compound  symmetry  functional  remark  E_f [eV atom⁻¹]
tetragonal MgCu2ZrC2  P4/mmm  RPBE  doubtful: it includes the strain energy of another functional's geometry  0.1
orthorhombic ZrTaW2Si8  C222  GGA-PBEsol  -  -0.4
monoclinic HfZrGe4Si2O16  C2/m  GGA-PBEsol  -  -2.4
orthorhombic Mg2HgZnO4  Amm2  r²SCAN  -  -1.8
trigonal Cu3InGa2S3Se3  P31m  PET-MAD-S 1.6 (machine-learned potential)  -  -0.5
monoclinic LuAlGa2O6  Cm  MS2  doubtful: it includes the strain energy of another functional's geometry  -2.4
hexagonal Ti2SiGe  P-6m2  GGA-PBEsol  -  -0.4
orthorhombic Ga3BNP3  Amm2  GGA-PBEsol  -  -0.3